Computed values

H2MnO2, isolated sheet by PW91 => net magnetic moment μ 1.00 μ_B/atom
RuCo2Cu (Cm), +3% biaxial strain in the (100) plane by GGA-PBEsol => net magnetic moment μ 0.91 μ_B/atom
MnSnCl6 (R3, #146), biaxially strained by +1% in the (0001) plane by HSE06 hybrid DFT => net magnetic moment μ 0.62 μ_B/atom
Mo4FeS8 (F-43m, #216) by r2SCAN meta-GGA => net magnetic moment μ 0.31 μ_B/atom